Crystal & Space group & Method & Remark & Highest phonon wavenumber at q = 0 (without LO–TO splitting) [cm-1] \\
\hline
Y$_2$Al$_3$N$_5$ & I4/mmm & MACE-MPA-0 (machine-learned potential) & without LO-TO splitting & 825 \\